Calculated properties

Compound & Symmetry & Functional & Volume [A^3/atom] \\
\hline
HgTaSeS & P3m1 & r2SCAN+rVV10 & 22.2 \\